crystal  space group  case  functional  remark  result
Mn substituting for Si at the coincidence interface of tetragonal MoSi2(110) with β-Si3N4(0001)  -  one solute atom per 0.53 nm², matched at 3:1 surface cells, rotated by 29.9°, Si3N4 strained by 3.1% and 2.8%  DFT-PBEsol  not checked against measurements; an idealized interface, with no sites tried inside the Si3N4  lowest segregation energy, referenced to a substitutional site in bulk MoSi2 (negative values favour segregation) -1.36 eV
RhAl  Pm-3m  in tension along [110], other stresses relaxed  DFT-r2SCAN  -  E_strain at tensile strain ε = 1% 1.3 meV/atom; E_strain at tensile strain ε = 2.5% 7.6 meV/atom; E_strain at tensile strain ε = 5% 28.9 meV/atom; E_strain at tensile strain ε = 7.5% 61.8 meV/atom